Simulation summary

Compound; Symmetry; Functional; Remark; Formation energy from the elements [eV per atom]
CaLaIrZn; Amm2, no. 38; r2SCAN+SOC; -; -0.52
MgPt2; P-62m, no. 189; OFR2; doubtful: it includes the strain energy of another functional's geometry; -0.58